First-principles data

At the r2SCAN+rVV10 level, C15H18O2S [P21, #4] shows an electron effective mass m_n* (density of states) of 2.8 m_e, an effective density of states at the conduction band edge at 300 K of 1.2e+20 cm^-3, an energy offset of the second conduction band from the first of 0.00 eV, a hole eff. mass of 6.0 m_e, a hole density-of-states effective mass of 4.4 m_e and a valence band effective density of states N_v at 300 K of 2.3e+20 cm^-3.